{"formula": "Mn2CoN", "sg": "No. 187", "case": "on the lattice of Mn2IrN", "xc": "hybrid DFT (HSE06)", "maximum site-projected spin moment [Bohr magnetons]": 3.351}
{"formula": "InMnVF6", "sg": "P312", "case": "-3.6% uniaxial strain along [11-20], other dimensions held", "xc": "PBEsol+U", "total magnetic moment per atom [μB per atom]": 0.8}
{"formula": "Fe2Ni3Pd4", "sg": "No. 12", "xc": "DFT (PBEsol)", "density of states N(E) averaged over approximately E_F ± 0.2 eV [states/eV per atom]": 1.010, "electron spin polarization in an energy window around E_F [%]": -69.02, "maximum site-projected spin moment [Bohr magnetons]": 3.063}
{"formula": "Mg4NiRhPd2Sb4", "sg": "I222", "xc": "PET-OMat-S (machine-learned potential)", "atomic volume [Å³ per atom]": 20}
{"formula": "Ti4RhCo3", "sg": "No. 123", "xc": "DFT (r2SCAN)", "formation energy per atom [eV atom⁻¹]": -0.5}
{"formula": "BaMoCl6", "sg": "No. 148", "xc": "PBEsol+SOC", "calculated band gap E_g [eV]": 0.0}
{"formula": "Ta4AlGa", "sg": "Cmmm", "xc": "LAK", "formation energy per atom [eV atom⁻¹]": -0.2}
{"formula": "CrCu3", "sg": "No. 59", "xc": "DFT (PBEsol)", "atomic volume [Å³ per atom]": 12}